Computed values

We ran LDA on Cs2PbCdBr6 in Pmm2 (+1.2% uniaxial strain along [010]) and found that its calculated Eg (direct) is 1.856 eV.